First-principles data

Within PET-MAD-S 1.6 (machine-learned potential), Sc4Zn3Mg in R-3m is found to have a bulk modulus of 66 GPa. Ti2WIn in P4/mmm was studied in DFT-PBEsol, where its N(E) within ~0.2 eV of E$_{F}$ equals 0.660 states/eV per atom and its mean magnitude of the group velocity on the Fermi surface equals 3.392 10⁵ m/s. Within DFT (r2SCAN), CdZnSn$_{2}$Sb$_{4}$ in I-4 (pressurized to 4.5 GPa) is found to have an average volume per atom of 30.6 Å³ per atom. Within r²SCAN-L, HgSbP in Cm (+1.6% uniaxial strain along [010], other dimensions held) is found to have a calculated band gap of 0.00 eV. Within DFT-PBEsol, BaHfBi$_{2}$O$_{8}$ in C2/m (remark: without LO-TO splitting) is found to have a top zone-centre optical mode of 713 cm⁻¹. Within DFT-PBEsol, Fr$_{5}$CuO$_{2}$Te in P4/mmm (remark: without LO-TO splitting) is found to have a top zone-centre optical mode of 603 cm⁻¹. Hf3S2Se2Te2 in P3m1 (-1.5% biaxial strain in the (0001) plane) was studied in r²SCAN+D3(BJ), where its out-of-plane strain normal to (0001) equals 0.711 %. Sn5S2Te3 in Cm (+2% biaxial strain in the (001) plane) was studied in DFT-PBEsol, where its distance from S to its farthest first-shell neighbor equals 3.099 Å and its out-of-plane strain normal to (001) equals -1.932 %. Al5N2As3 in I-4m2 (on the lattice of Ga5N2As3) was studied in PET-OMat-S (machine-learned potential) (remark: without LO-TO splitting), where its top zone-centre optical mode equals 502 cm⁻¹. Within BEEF-vdW, K$_{2}$LiScI$_{3}$Br$_{3}$ in Cm (remark: doubtful) is found to have a CBM effective mass of 2.77 m_0. Within DFT (r2SCAN), ZrIr2Cu in P4/mmm is found to have an average volume per atom of 15.0 Å³ per atom. CsIrS2 in #160 was studied in DFT (LDA), where its calculated band gap equals 1.24 eV. PdAg3 in P63/mmc was studied in TASK, where its N(E) within ~0.2 eV of E$_{F}$ equals 0.245 states/eV per atom. Within PET-MAD-S 1.6 (machine-learned potential), ZnHfN2 in I-42d (+0.8% biaxial strain in the (001) plane) is found to have a strain energy per atom of 0.812 meV per atom and a mean in-plane normal stress in the tension-positive convention of 1.205 GPa. Ba$_{2}$RuRhGe$_{2}$ in P-4m2 was studied in DFT-PBEsol (remark: doubtful), where its phonon-limited basal-plane resistivity at room temperature equals 58.34 uOhm cm, its phonon-limited resistivity along the c axis at room temperature equals 90.02 uOhm cm, its dimensionless electron–phonon coupling λ$_{el}$-ph equals 0.418 and its electron mean free path λ (300 K) equals 3.868 nm. tetragonal barium tungstate (pressurized to 4.5 GPa) was studied in hybrid DFT (HSE06), where its calculated band gap equals 6.32 eV. Sc$_{2}$Ni$_{2}$Ge in Immm was studied in DFT (r2SCAN), where its minimum optical phonon frequency ω$_{min}$ at the Γ point (imaginary modes negative) equals 120.5 cm⁻¹. Within SevenNet-0+D3(BJ) (machine-learned potential), AgSbS2 in Pnma is found to have an E$_{f}$ of -0.27 eV per atom. In the lab, AgSbS2 (phase not stated) shows a formation enthalpy of -103 kJ/mol (298 K, EMF). Within AM05, Ta3Mo5 in Amm2 is found to have a N(E) within ~0.2 eV of E$_{F}$ of 0.540 states/eV per atom. Within r²SCAN+D3(BJ), ZrSn2S2Se4 in P3m1 (+1.2% uniaxial strain along [0001]) (remark: without LO-TO splitting) is found to have a top zone-centre optical mode of 325 cm⁻¹. Within hybrid DFT (HSE06), SnSSe in I4$_{1}$md (uniaxial strain ∥ [110]: +1.5%) is found to have a calculated lowest direct bandgap of 1.472 eV. Within TASK, Ga$_{2}$O$_{3}$ (gallium oxide) in Pbcn ((100)-plane biaxial strain: +2%) is found to have a calculated lowest direct bandgap of 4.037 eV. When unstrained Ga2O3 (β, C2/m) is measured, the smallest direct gap is 4.9 eV (ARPES). Within hybrid DFT (HSE06), tetragonal strontium hafnate in I4/mcm ((100)-plane biaxial strain: +3%) is found to have a calculated band gap of 5.34 eV. In the lab, unstrained SrHfO3 (cubic perovskite, Pm-3m) shows a band gap of 6.1 eV. orthorhombic tridymite (silica) in C222$_{1}$ (uniaxial strain ∥ [100]: +1.6%) was studied in hybrid DFT (HSE06), where its distance from Si to its farthest first-shell neighbor equals 1.610 Å and its average strain perpendicular to the loading direction equals 0.349 %.